H₂* → 2 H* on the (111) facet of NiSi₂, Si-terminated and precovered with 13.0 Si per nm² (1.15 nm² cell) was studied in rev-vdW-DF2 (remark: the surface itself rearranges), where its breaking H–H bond length in the transition state equals 0.88 Å, its abs(ν_imag) at the TS, rigid slab equals 278 cm⁻¹, its transition-state net Bader charge of the adsorbate equals -0.18 e and its ZPE difference between transition state and initial state equals 0.00 eV.